Simulation summary

| compound | case | method | remark | energy change from the stoichiometric interface (relative to N2 and O2 at 0 K, uncorrected) [eV per N replaced] |
|---|---|---|---|---|
| a shorted capacitor of wurtzite Al0.67Sc0.33N (0001) between Pt(111) electrodes | 8 cation planes thick, ordered alloy with zigzag chains of the rarer cation, fcc Pt strained to fit the film, abrupt single-domain model, with 1/3 N removed and 1/3 O added for each outermost cation at its top interface, polarized toward the top interface | RPBE on r2SCAN+rVV10 geometries | not checked against measurements; includes any change in the interface's reconstruction | -3.45 |